First-principles data

compound & system & theory & vibrational frequency of B in the fixed host (lowest of three modes) [cm⁻¹] & vibrational frequency of B in the fixed host (middle of three modes) [cm⁻¹] & vibrational frequency of B in the fixed host (highest of three modes) [cm⁻¹] \\
\hline
subsurface interstitial B under the Si-terminated NbSi2(10-12) surface & 1.0 B atoms/nm², most stable site 2.15 to 4.3 Å deep & rev-vdW-DF2 & 485 & 550 & 645 \\